DFT results

Formula	Symmetry	Method	Lowest zone-center optical phonon frequency (negative if imaginary) [cm-1]	Mean clamped-ion dielectric constant	Static refractive index n(0) averaged over directions	Birefringence (ne − no)
tetragonal Na2Se4TaTl	No. 121	DFT-r2SCAN	29.57	5.939	2.437	0.142